Task: estimate the r2SCAN meta-GGA result for Co at the Σ5 (310)[001] symmetric tilt grain boundary in fcc Cu (1.24 solute atoms per nm²) (remark: this method missed its lab check; the functionals disagree on the sign).
Answer: segregation energy from its most stable site in bulk Cu (negative if bound) (most stable site) -0.10 eV

Q: What does RPBE give for O diffusion along the coincidence interface of Cu(111) with Ta-terminated WC-type TaN(0001) (matched at 4:3 surface cells, rotated by 30°, TaN strained by -0.6% and -0.6%) (remark: the same calculation in r2SCAN missed its lab check; an idealized interface)?
A: The segregation energy from its most stable site in bulk Cu (negative if bound) is -2.72 eV.